Computed values

Calculations on intermetallic Sc3Pt2Al (space group Immm, no. 71) with optB88-vdW yield a density of states within about 0.4 eV of the Fermi energy of 0.634 states/eV per atom.

Calculations on CN (space group Pnnm) (+0.8% biaxial strain in the (010) plane) with HSE06 hybrid DFT yield a calculated VBM–CBM gap of 5.19 eV.

Calculations on BaPbSe2 (space group R-3m) with HSE06 hybrid DFT yield a calculated VBM–CBM gap of 2.27 eV.

Calculations on Au2Al3 (space group P-3m1) with GGA-PBEsol yield a ΔE_f of -0.37 eV/atom.

Calculations on intermetallic RuGa2 (space group Fddd, no. 70) (biaxial ε_∥ = -1%, (100) plane) with r2SCAN meta-GGA yield a distance from ruthenium to the furthest atom in its first coordination sphere of 2.749 angstrom and a lattice strain perpendicular to the (100) planes of 0.680 %.

Calculations on titanium platinum germanide (TiPtGe) (space group P63/mmc, no. 194) with GGA-PBEsol yield an atomic volume of 15.1 Å³/atom.

With DFT-LDA, we obtain for intermetallic Ti2LiAl3 (space group Cmmm, no. 65) a ΔE_f of -0.33 eV/atom.

With HSE06 hybrid DFT, we obtain for rubidium chloride (RbCl3) (space group R-3m, no. 166) (using the KCl3 cell parameters) a mean NN distance of 2.491 angstrom and an average distance from the Rb site to its 6 nearest neighbors of 3.213 angstrom.

With MS0, we obtain for I2 Li1 O6 Rb1 (space group Pm, no. 6) an atomic volume of 20.0 Å³/atom.

Calculations on K2Ag2ThS4 (space group C2/m) (-0.8% uniaxial strain along [100]) with SevenNet-0 (machine-learned potential) (remark: without LO-TO splitting) yield a highest optical phonon frequency at Γ of 271 1/cm.

With GGA-PBEsol, we obtain for magnesium manganese mercury selenide (Mg3Mn2HgSe6) (space group P3m1, no. 156) (remark: not the ground state) a ΔE_f of -0.70 eV/atom.

Calculations on aluminum gallium arsenide (Al2GaAs3) (space group R3, no. 146) with GGA-PBEsol yield an electron band mass of 0.10 m_e.

With r2SCAN meta-GGA, we obtain for CdGa2O4 spinel a lowest optical phonon frequency at Γ (imaginary shown as negative) of 132.9 1/cm, an orientation-averaged phonon thermal conductivity at room temperature of 11.44 W m-1 K-1 and an average lattice thermal conductivity of the isotopically pure crystal at room temperature of 11.55 W m-1 K-1.

Calculations on Mg1 Se2 Te3 Zn4 (space group R3m, no. 160) (ε = +2% along [1-100], all other strain components zero) with SevenNet-l3i5 (machine-learned potential) yield an elastic strain energy of 2.603 meV/atom and a σ (uniaxial, tension positive) of 1.465 GPa.

Calculations on Cd2 Hg2 S2 Se1 Te1 (space group Pm, no. 6) with Stillinger-Weber (force field) yield a K_0 of 55 GPa.

With MGGAC, we obtain for Ge1 Hf1 Mg4 O8 (space group F-43m, no. 216) a calculated minimum direct energy gap of 4.530 eV.

Calculations on Cs3RbPd2H8 (space group P-4) with MACE-MPA-0 (machine-learned potential) yield a ΔE_f of -0.35 eV/atom.

Calculations on sodium strontium indium fluoride (NaSrInF6) (space group P312, no. 149) with HSE06 hybrid DFT (remark: doubtful: two programs disagree under PBEsol) yield a calculated VBM–CBM gap of 7.76 eV.

With r2SCAN+rVV10, we obtain for O3 Si1 Sr1 (space group Pm-3m, no. 221) (ε_[110] = +1.5%, uniaxial) an elastic strain energy of 2.838 meV/atom and a σ (uniaxial, tension positive) of 5.998 GPa.

Calculations on yttrium indium gallium nitride (YInGa2N4) (space group I-4, no. 82) with GGA-PBEsol yield a calculated minimum direct energy gap of 1.583 eV.

With vdW-DF-C09, we obtain for intermetallic BaMgIn3 (space group I-4m2, no. 119) (biaxial ε_∥ = +1%, (001) plane) an atomic volume of 29.2 Å³/atom.

With HSE06 hybrid DFT, we obtain for Zr5Cd (space group Cmmm) a ΔE_f of 0.00 eV/atom.

Calculations on As1 Ba1 P1 Ru2 (space group I4mm, no. 107) with HSE06 hybrid DFT yield a ΔE_f of -1.00 eV/atom.

With WC, we obtain for silver magnesium rhodium hydride (AgMgRhH6) (space group F-43m, no. 216) a calculated VBM–CBM gap of 1.96 eV.